{"formula": "Y4Cu4Se3STe4", "sg": "Pm", "xc": "HSE06", "mean distance between the copper site and the 7 closest atoms [Å]": 2.777}